First-principles data

formula, symmetry, case, method, remark, result
B6O18Sr7Zr, "R-3, #148", vacant Zr site, HSE06, -, E(2-/3-) - E_VBM 1.82 eV; E_CBM - E(2-/3-) 4.05 eV; E(3-/4-) - E_VBM 2.10 eV; E_CBM - E(3-/4-) 3.76 eV
F12Sb2Sr, "P-1, #2", "vacant F site, Wyckoff 2i, at 0.44 0.79 0.09 in direct coordinates", DD-RSH-CAM, further charges may be stable, E(1+/1-) - E_VBM 8.42 eV; E_CBM - E(1+/1-) 3.13 eV
corundum (alumina), -, O–H defect pair (O_i–H_i), PBE0, the host may rearrange around H_i–O_i(-3), E(1-/3-) - E_VBM 6.91 eV
monoclinic indium monoselenide, "C2/m, #12", vacant Se site, HSE06, -, E(2+/0) - E_VBM 0.71 eV; E_CBM - E(2+/0) 0.86 eV
diamond-cubic germanium, "Fd-3m, #227", Bi-vacancy complex (Va_Ge–Bi_Ge), HSE06, -, E(0/1-) - E_VBM 0.19 eV; E_CBM - E(0/1-) 0.55 eV; E(1-/2-) - E_VBM 0.36 eV; E_CBM - E(1-/2-) 0.39 eV; E(2-/3-) - E_VBM 0.57 eV; E_CBM - E(2-/3-) 0.18 eV
CuHf2LaN4, "Cmcm, #63", vacant Cu site, DD-RSH-CAM, -, E(0/1-) - E_VBM 0.00 eV; E_CBM - E(0/1-) 1.02 eV
beta-niobium oxynitride, -, vacant N site, r2SCAN with HSE06 band edges, further charges may be stable, E(3+/1+) - E_VBM 1.47 eV; E_CBM - E(3+/1+) 1.29 eV
wurtzite AlN, P63mc, Al vacancy, r2SCAN with HSE06 band edges, -, E(2-/3-) - E_VBM 3.19 eV; E_CBM - E(2-/3-) 2.41 eV
α-calcium silicon nitride, -, Si self-interstitial, r2SCAN with HSE06 band edges, -, E(4+/2+) - E_VBM 1.80 eV; E_CBM - E(4+/2+) 2.94 eV; E(2+/0) - E_VBM 2.46 eV; E_CBM - E(2+/0) 2.29 eV; E(0/1-) - E_VBM 2.62 eV; E_CBM - E(0/1-) 2.12 eV
S3Sr2Zn, "Pnma, #62", antisite S on the Zn sublattice, r2SCAN with HSE06 band edges, further charges may be stable, E(2+/0) - E_VBM 0.70 eV; E_CBM - E(2+/0) 2.67 eV; E(1-/2-) - E_VBM 1.73 eV; E_CBM - E(1-/2-) 1.65 eV
AsCaFMgO4, "C2/c, #15", "Cl dopant on an O site, Wyckoff site 8f, x = 0.18, y = 0.44, z = 0.92", r2SCAN with HSE06 band edges, -, E(1+/1-) - E_VBM 4.07 eV; E_CBM - E(1+/1-) 2.24 eV
baddeleyite-type hafnium oxide, -, vacancy–Lu defect pair (Va_O–Lu_Hf), HSE06, at or just beyond a band edge in HSE06, E(2-/3-) - E_VBM 5.79 eV; E_CBM - E(2-/3-) -0.10 eV
diamond cubic silicon, "Fd-3m, #227", Fe–Zn defect pair (Fe_i–Zn_Si), r²SCAN, at or just beyond a band edge in HSE06, E(1+/0) - E_VBM -0.06 eV
PZT 80/20, "Cm, #8", "N dopant on an O site, site at 0.4 0 0.42, multiplicity 2, Wyckoff letter a", HSE06, -, E(3+/2+) - E_VBM 1.21 eV; E_CBM - E(3+/2+) 2.78 eV
Ag2F8Zn3, "C2/m, #12", "vacant F site, Wyckoff 8j, x = 0.1, y = 0.22, z = 0.19", DD-RSH-CAM, -, E(1+/1-) - E_VBM 5.36 eV; E_CBM - E(1+/1-) 1.65 eV
orthorhombic scandium molybdate, -, "N dopant on an O site, on the 8d position, fractional coordinates 0.03, 0.32, 0.42", r2SCAN with HSE06 band edges, -, E(0/1-) - E_VBM 2.40 eV; E_CBM - E(0/1-) 2.74 eV
4H-SiC, P63mc, S on C's site next to interstitial F, r²SCAN, -, E(3+/1+) - E_VBM -0.37 eV; E(1+/0) - E_VBM 2.38 eV; E(0/1-) - E_VBM 2.69 eV
Sr3Al3Ge2SbO14, P321, "O vacancy, site 2d at 1/3 2/3 0.82", HSE06, further charges may be stable, E(2+/0) - E_VBM 2.30 eV; E_CBM - E(2+/0) 3.17 eV
hafnium tetraiodide, "C2/c, #15", "Te dopant on an I site, Wyckoff site 8f, x = 0.17, y = 0.12, z = 0.37", r2SCAN+rVV10 with HSE06 band edges, -, E(1+/0) - E_VBM 0.69 eV; E_CBM - E(1+/0) 2.17 eV; E(0/1-) - E_VBM 1.26 eV; E_CBM - E(0/1-) 1.60 eV
F5HfRb, "Cmce, #64", H at an interstitial site, HSE06, -, E(1+/1-) - E_VBM 6.38 eV; E_CBM - E(1+/1-) 2.73 eV
Al2BaO14P4, "P-1, #2", "C dopant on an O site, Wyckoff 2i, at 0.23 0.64 0.98 in direct coordinates", HSE06, -, E(2+/1+) - E_VBM 1.65 eV; E_CBM - E(2+/1+) 5.83 eV; E(1+/0) - E_VBM 3.56 eV; E_CBM - E(1+/0) 3.91 eV; E(0/1-) - E_VBM 4.07 eV; E_CBM - E(0/1-) 3.41 eV
Mg3(BO3)2, Pnnm, "C on O's site, site 4g at 0.25 0.68 0", r2SCAN with HSE06 band edges, further charges may be stable, E(4+/2+) - E_VBM 2.05 eV; E_CBM - E(4+/2+) 5.22 eV; E(2+/1+) - E_VBM 2.20 eV; E_CBM - E(2+/1+) 5.07 eV; E(1+/0) - E_VBM 2.21 eV; E_CBM - E(1+/0) 5.05 eV
rock-salt strontium sulfide, "Fm-3m, #225", P dopant on a S site, r2SCAN+rVV10 with HSE06 band edges, -, E(3+/1+) - E_VBM 0.35 eV; E_CBM - E(3+/1+) 3.10 eV; E(1+/0) - E_VBM 0.62 eV; E_CBM - E(1+/0) 2.82 eV; E(0/1-) - E_VBM 1.62 eV; E_CBM - E(0/1-) 1.83 eV
β-boron oxide, "Cmc21, #36", "vacant O site, site at 0 0.25 0.93, multiplicity 4, Wyckoff letter a", DD-RSH-CAM, further charges may be stable, E(2+/0) - E_VBM 5.48 eV; E_CBM - E(2+/0) 7.48 eV; E(0/1-) - E_VBM 8.64 eV; E_CBM - E(0/1-) 4.32 eV